DFT results

r2SCAN + Boltzmann transport with a constant mean free path gives BaCu2Ga (#166) (r2SCAN structure) (remark: not checked against measurements) a transverse orbital magnetoresistance Δρ/ρ (averaged over three axes, with field times mean free path at 100 T nm) of 1.4 %, a transverse orbital magnetoresistance Δρ/ρ (averaged over three axes, with field times mean free path at 1000 T nm) of 44 %, a longitudinal orbital magnetoresistance Δρ/ρ (averaged over three axes, with field times mean free path at 100 T nm) of 0.43 % and a longitudinal orbital magnetoresistance Δρ/ρ (averaged over three axes, with field times mean free path at 1000 T nm) of 12 %.